{"formula": "thermal ALD of iridium from (ethylcyclopentadienyl)(1,3-cyclohexadiene)iridium(I) and (CH3)3CNH2 on Ir(111)", "case": "doses: 10 Pa for 2 s then 100 Pa for 10 s, with 5 s purges, chd: 1,3-cyclohexadiene", "xc": "a mean-field microkinetic model on optB88-vdW//rev-vdW-DF2 (worse than guessing on published processes)", "remark": "this model missed its lab check; the model has no sink for the precursor's carbon, so any that stays limits growth; no growth of Ir, with solid C favoured; that may be false, as this functional puts deposition too far uphill", "net Ir growth per cycle (200 °C) [atoms/nm²]": 0.00, "net Ir growth per cycle (300 °C) [atoms/nm²]": 0.00, "net Ir growth per cycle (400 °C) [atoms/nm²]": 0.00}